Simulation summary

Calculations on Ta(CH3O)3(NH2)(ads) → Ta(CH3O)2(NH2)(ads) + CH3O(ads) on ε-TaN(10-11) (N termination) with rev-vdW-DF2 (remark: this method puts whole depositions too far uphill) yield a reaction energy (each species adsorbed separately) of -0.28 eV. Calculations on the reaction CH3CCH2* → CH3C* + CH2* on Al/Cu-terminated θ-CuAl2(101) with optB88-vdW//rev-vdW-DF2 (remark: not checked against measurements) yield a reaction energy (each species adsorbed separately) of 0.96 eV.